DFT results

We ran LDA on tetragonal RuCoNiSi6 [I4mm, tetragonal] and found that its density of states within about 0.2 eV of the Fermi level is 0.399 states/eV per atom.
When rhombohedral GeSb2S4 [R3m, rhombohedral] ((0001) plane strained biaxially by +1.5%) is calculated with rev-vdW-DF2, the lattice constant a is 3.921 Å, the lattice constant c is 37.06 Å, the density is 4.487 g/cm³, the mean distance to the nearest neighbour is 2.675 Å, the shortest distance from Sb to its first shell of neighbours is 2.676 Å and the longest distance from Sb to its first shell of neighbours is 2.927 Å.